{"compound": "Hg6S4SeTe", "space_group": "P3m1", "method": "r2SCAN meta-GGA", "remark": "doubtful", "formation energy [eV/atom]": -0.18}